Crystal; Space group; Functional; Remark; Result; measured
CGePb2; #186; PET-MAD-S 1.6 (machine-learned potential); -; lowest optical phonon at the zone centre (negative if imaginary) 27.09 cm⁻¹; -
CoNiSc2Zn2Zr2; #107; MS-B86bl; -; volume 17.2 Å³/atom; -
GeSi9; #160; DFT (r2SCAN); -; electron effective mass 0.26 m_e; -
Ca2PdSn; #123; PET-OMAD-S (machine-learned potential); -; volume 23.7 Å³/atom; -
SnGeTiO6; P312; hybrid DFT (HSE06); without LO-TO splitting; highest zone-center phonon 755 cm-1; -
CsClF2; Pnnm; DFT-PBEsol; -; "hole mass (harmonic mean over directions) 4.017 m_e; shear modulus (Hill average) 3.15 GPa; Young's modulus (Hill average) 8.67 GPa; Poisson's ratio (Hill average) 0.377; longitudinal speed of sound in a polycrystal 2.203 km/s; transverse speed of sound in a polycrystal 0.980 km/s"; -
CNTiV; #10; HISS; -; computed band gap 0.00 eV; -
Lu2ZrO5; C2/c; SevenNet-l3i5 (machine-learned potential); -; "shear modulus (Hill average) 62.93 GPa; Young's modulus (Hill average) 166.3 GPa; Poisson's ratio (Hill average) 0.322; longitudinal speed of sound in a polycrystal 5.554 km/s; transverse speed of sound in a polycrystal 2.848 km/s; elastic Debye temperature 394.6 K"; -
CuAl; P4/mmm; DFT (r2SCAN); -; "density 5.771 g/cm³; mean distance to the nearest neighbour 2.578 Å; lattice constant a 2.832 Å; lattice constant c 3.247 Å; mean distance from the Cu site to its 12 nearest neighbours 2.663 Å"; CuAl (body-centered orthorhombic): density = 5.13 g/cm³
Ag2AuPd9; #164; DFT (LDA); -; density of states within about 0.4 eV of the Fermi level 1.136 states/eV per atom; -
Cd2Mg3O6Zn; #38; rVV10; -; formation energy -2.04 eV/atom; -
C2MoN2Zr3; #187; DFT-PBEsol; -; volume 11.5 Å³/atom; -